compound; case; theory; remark; result
P–S pair (neutral atoms, isolated); lowest electronic state found, relative to the separated-atom limit; scalar-relativistic r2SCAN; not checked against measurements; "pair potential V(r) at r = 0.125 Å 11995.1 eV; pair potential V(r) at r = 0.15 Å 8764.6 eV; pair potential V(r) at r = 0.2 Å 5072.3 eV; pair potential V(r) at r = 0.25 Å 3188.4 eV; pair potential V(r) at r = 0.3 Å 2156.7 eV; pair potential V(r) at r = 0.35 Å 1559.1 eV"
Ar–Ba pair (neutral atoms, isolated); lowest electronic state found, relative to the separated-atom limit; scalar-relativistic PBE0; not checked against measurements; "pair potential V(r) at r = 2 Å 6.601 eV; pair potential V(r) at r = 2.2 Å 3.372 eV; pair potential V(r) at r = 2.4 Å 1.717 eV; pair potential V(r) at r = 2.6 Å 0.897 eV; pair potential V(r) at r = 2.8 Å 0.501 eV; pair potential V(r) at r = 3 Å 0.309 eV"
Li–Si pair (neutral atoms, isolated); lowest electronic state found, relative to the separated-atom limit; scalar-relativistic ωB97M-V; not checked against measurements; "pair potential V(r) at r = 0.25 Å 697.2 eV; pair potential V(r) at r = 0.3 Å 500.2 eV; pair potential V(r) at r = 0.35 Å 370.6 eV; pair potential V(r) at r = 0.4 Å 276.4 eV; pair potential V(r) at r = 0.45 Å 207.0 eV; pair potential V(r) at r = 0.5 Å 155.9 eV"
an isolated pair of neutral Li and Zn atoms; lowest electronic state found, relative to the separate atoms; scalar-relativistic r2SCAN; not checked against measurements; "pair potential V(r) at r = 0.3 Å 749.9 eV; pair potential V(r) at r = 0.35 Å 512.6 eV; pair potential V(r) at r = 0.4 Å 366.2 eV; pair potential V(r) at r = 0.45 Å 270.7 eV; pair potential V(r) at r = 0.5 Å 204.6 eV; pair potential V(r) at r = 0.6 Å 120.4 eV"
an isolated pair of neutral Sc and Pt atoms; lowest electronic state found, relative to the separate atoms; scalar-relativistic LDA; not checked against measurements; "pair potential V(r) at r = 0.3 Å 9230.6 eV; pair potential V(r) at r = 0.35 Å 6181.7 eV; pair potential V(r) at r = 0.4 Å 4241.9 eV; pair potential V(r) at r = 0.45 Å 2981.4 eV; pair potential V(r) at r = 0.5 Å 2151.7 eV; pair potential V(r) at r = 0.6 Å 1193.1 eV"
an isolated pair of neutral F and Si atoms; lowest electronic state found, relative to the separate atoms; scalar-relativistic CCSD(T); not checked against measurements; "pair potential V(r) at r = 0.35 Å 860.4 eV; pair potential V(r) at r = 0.4 Å 608.6 eV; pair potential V(r) at r = 0.45 Å 444.6 eV; pair potential V(r) at r = 0.5 Å 335.3 eV; pair potential V(r) at r = 0.6 Å 207.6 eV; pair potential V(r) at r = 0.7 Å 132.0 eV"
an isolated pair of neutral Mo and Tc atoms; lowest electronic state found, relative to the separate atoms; scalar-relativistic LDA; not checked against measurements; "pair potential V(r) at r = 0.3 Å 10692.8 eV; pair potential V(r) at r = 0.35 Å 7289.1 eV; pair potential V(r) at r = 0.4 Å 5142.6 eV; pair potential V(r) at r = 0.45 Å 3605.1 eV; pair potential V(r) at r = 0.5 Å 2601.9 eV; pair potential V(r) at r = 0.6 Å 1466.9 eV"
H–W pair (neutral atoms, isolated); lowest electronic state found, relative to the separated-atom limit; scalar-relativistic CCSD(T); not checked against measurements; "pair potential V(r) at r = 0.3 Å 496.2 eV; pair potential V(r) at r = 0.35 Å 340.5 eV; pair potential V(r) at r = 0.4 Å 241.9 eV"
Ca–Bi pair (neutral atoms, isolated); lowest electronic state found, relative to the separated-atom limit; scalar-relativistic LDA; not checked against measurements; "pair potential V(r) at r = 0.3 Å 9434.9 eV; pair potential V(r) at r = 0.35 Å 6348.6 eV; pair potential V(r) at r = 0.4 Å 4380.5 eV; pair potential V(r) at r = 0.45 Å 3108.7 eV; pair potential V(r) at r = 0.5 Å 2273.7 eV; pair potential V(r) at r = 0.6 Å 1292.4 eV"
Ti–W pair (neutral atoms, isolated); lowest electronic state found, relative to the separated-atom limit; scalar-relativistic LDA; "not checked against measurements; lacks spin-orbit coupling, which matters here"; "pair potential V(r) at r = 1 Å 120.4 eV; pair potential V(r) at r = 1.1 Å 69.76 eV; pair potential V(r) at r = 1.2 Å 39.00 eV; pair potential V(r) at r = 1.3 Å 20.11 eV; pair potential V(r) at r = 1.4 Å 8.701 eV; pair potential V(r) at r = 1.5 Å 2.148 eV"
an isolated pair of neutral Tc and Ta atoms; lowest electronic state found, relative to the separate atoms; scalar-relativistic LDA; "not checked against measurements; lacks spin-orbit coupling, which matters here"; "pair potential V(r) at r = 1.1 Å 119.5 eV; pair potential V(r) at r = 1.2 Å 67.85 eV; pair potential V(r) at r = 1.3 Å 36.29 eV; pair potential V(r) at r = 1.4 Å 16.94 eV; pair potential V(r) at r = 1.5 Å 5.232 eV; pair potential V(r) at r = 1.6 Å -1.636 eV"
an isolated pair of neutral B and Pd atoms; lowest electronic state found, relative to the separate atoms; scalar-relativistic r2SCAN; not checked against measurements; "pair potential V(r) at r = 0.4 Å 901.1 eV; pair potential V(r) at r = 0.45 Å 652.8 eV; pair potential V(r) at r = 0.5 Å 485.5 eV; pair potential V(r) at r = 0.6 Å 281.6 eV; pair potential V(r) at r = 0.7 Å 163.8 eV; pair potential V(r) at r = 0.8 Å 91.94 eV"